First-principles data

With r2SCAN, we obtain for N substituting for P in Cd3PCl3 (Pm) (1 in 4) a lattice constant a of 6.848 Å, a lattice constant b of 4.266 Å, a lattice constant c of 6.916 Å, a mean distance from the doped site to its 4 nearest neighbours of 2.139 Å and a change in volume per atom of -5.100 %.
With LDA, we obtain for the (010) face of InGa2PSb2 (Cm) (4.2 Å thick film) an electron affinity of 3.84 eV.
Calculations on the (110) face of Ti3TaNb (C2/m) (12.8 Å thick film) with optB88-vdW yield a density of states within about 0.2 eV of the Fermi level of 1.573 states/eV per atom.
With r2SCAN, we obtain for CsPbBiCl6 (P312) a mean electron effective mass of 0.86 m_e.